Q: What does WC give for the (001) face of ordered Hf₀.₅Zr₀.₅O₂ (P2₁, no. 4) (5.2 Å thin film)?
A: The calculated band gap E_g is 3.39 eV.

Q: What does DFT (PBEsol) give for the (101) surface of SnSi2 (I41/amd) (8.0 Å film, hydrogen-capped)?
A: The surface energy referenced to the bulk and molecular H₂ is 0.216 J/m^2.

Q: What does RPBE give for ordered Hf₀.₅Ti₀.₅GeSi (C2, no. 5)?
A: The DOS near E_F (about ±0.2 eV) is 0.347 states/eV per atom.

Task: estimate the DFT (PBE) result for the neutral V_W defect in TaW₂Si₆ (Fmmm, no. 69) (relative to the pure elements, supercell of 27 atoms).
Answer: defect formation enthalpy ΔH_f 3.70 eV

Task: estimate the DFT (PBEsol) result for the (010) face of Y₂AlSnSi₂ (C2/m, no. 12) (6.2 Å thin film).
Answer: DOS near E_F (about ±0.2 eV) 0.516 states/eV per atom

Task: estimate the MS2 result for WMo2 (C2/m).
Answer: DOS near E_F (about ±0.4 eV) 0.545 states/eV per atom

Task: estimate the DFT (PBEsol) result for the (11-20) surface of TiSnSe (P3m1) (6.7 Å film).
Answer: average nearest-neighbor distance 2.559 angstrom, z_max − z_min of the slab's atomic positions 6.244 angstrom and min. internuclear distance 2.460 angstrom

Task: estimate the rSCAN result for a neutral V vacancy (site 2 of 2) in YInV2O8 (I-4) (24-atom cell, from the pure elements) (remark: doubtful: it includes the strain energy of another functional's geometry).
Answer: defect formation enthalpy ΔH_f 16.08 eV

Q: What does PBE+D3(BJ) give for the (110) surface of MgO (Fm-3m) (7.5 Å film)?
A: The CBM depth below vacuum is 2.75 eV.
Experiment gives MgO (Fm-3m) an electron affinity of 1 eV.

Task: estimate the PET-OMat-S (machine-learned potential) result for ordered Hf₀.₇₅Zr₀.₂₅GeSi (C222, no. 21).
Answer: volume 17.2 Å^3/atom

Q: What does DFT (PBE) give for TiTaSi2 (R-3m)?
A: The DOS near E_F (about ±0.4 eV) is 0.564 states/eV per atom.

Task: estimate the DFT (PBE) result for the (11-20) face of Au₂In₃Sn (R3m, no. 160) (9.3 Å thin film).
Answer: E_vac − E_F 4.21 eV